wurtzite gallium(III) nitride (P6₃mc), Mn–vacancy complex (Mn_Ga–V_N), spin-5/2 center with charge 0, near-Cs symmetry by r²SCAN on HSE06 geometries => net spin on all the Ga atoms 0.18 electrons, net spin on all the Mn atoms 4.46 electrons, net spin on all the N atoms 0.36 electrons
beta-gallium(III) oxide, Zn–Zr complex (Zn_Ga–Zr_Ga), S = 1/2 center of charge +1 and roughly C1 symmetry, on one Ga site coordinated by 4 O at 1.84 Å on average and another by 6 O at 2.00 Å on average by r²SCAN on HSE06 geometries => net spin on all the Ga atoms -0.02 electrons, net spin on all the O atoms 1.01 electrons, net spin on all the Zn atoms 0.01 electrons, net spin on all the Zr atoms 0.00 electrons
zincblende gallium(III) phosphide (F4̄3m), S–vacancy complex (S_P–V_Ga), spin-1/2 center with charge -1, near-Cs symmetry by PBEsol on HSE06 geometries => net spin on all the Ga atoms 0.13 electrons, net spin on all the P atoms 0.86 electrons, net spin on all the S atoms 0.01 electrons